Cu₃ScS₃ (space group P3̄1m, trigonal) by hybrid DFT (HSE06) => theoretical lowest direct bandgap 2.28 eV, mass density 4.77 g/cm³, energy above the convex hull of competing phases 13 meV/atom; vs observed: Cu3ScS3 (trigonal, P-3): band gap = 1.86 eV (thermal gap from conductivity)
Al₃MoO₆ (space group R3̄, rhombohedral) by hybrid DFT (HSE06) => total magnetic moment per atom 0.0 μB/atom
TcRhSi₂ (space group Pmn2₁, orthorhombic) by DFT (r2SCAN) => total magnetic moment per atom 0.0 μB/atom
TaWTe (space group P4/nmm, tetragonal) by r²SCAN+rVV10 => mass density 13.21 g/cm³, energy above the convex hull of competing phases 215 meV/atom, atomization energy per atom 6.47 eV atom⁻¹, N(E_F) 0.47 per eV per atom
Y₄As₂Te₃ (space group R3̄m, rhombohedral) by r²SCAN+rVV10 => total magnetic moment per atom 0.0 μB/atom
MnFe₃CoB₅ (space group P2₁/m, monoclinic) by DFT (r2SCAN) => maximum on-site magnetic moment 2.15 μ_B, saturation magnetization 0.00 T, Fermi-level spin polarization magnitude 0.0 %, ferromagnetic stabilization energy relative to the lowest competing magnetic order -7 meV per magnetic atom
HgZn₄Te₅ (space group I4̄, tetragonal) by hybrid DFT (HSE06) => total magnetic moment per atom 0.0 μB/atom
CePt₄Be₄ (space group P4₂/nmc, tetragonal) by DFT (r2SCAN) (remark: the magnetic order is undecided) => maximum on-site magnetic moment 0.91 μ_B, saturation magnetization 0.00 T, Fermi-level spin polarization magnitude 0.0 %, ferromagnetic stabilization energy relative to the lowest competing magnetic order -3 meV per magnetic atom
Ag₂PdCl₆ (space group P3̄1m, trigonal) by DFT (r2SCAN) => mass density 4.49 g/cm³, energy above the convex hull of competing phases 20 meV/atom, atomization energy per atom 2.57 eV atom⁻¹
KBa₂Ag₆ (space group P6/mmm, hexagonal) by DFT (r2SCAN) => bulk modulus K 33 GPa
PbB₂O₃F₂ (space group P3, trigonal) by hybrid DFT (HSE06) => theoretical lowest direct bandgap 7.26 eV
Hf₂Zr₃SnSb₃ (space group Cmcm, orthorhombic) by DFT (r2SCAN) => mass density 9.35 g/cm³, atomization energy per atom 5.18 eV atom⁻¹, N(E_F) 0.57 per eV per atom